Computed values

| Formula | Space group | Case | Functional | Remark | Result |
|---|---|---|---|---|---|
| monoclinic Fe$_{2}$S$_{3}$N | Pm, #6 | - | MS1 | - | magnetization M 0.16 μB per atom |
| rhombohedral palladium tin antimonide Pd$_{2}$Sn$_{4}$Sb | R$\bar{3}$m, #166 | neutral $\mathrm{Sn_{Sb}}$ defect, 28-atom cell, chemical potentials of the pure elements | DFT (LDA) | doubtful: it includes the strain energy of another functional's geometry | E$_{form}$ -0.14 eV |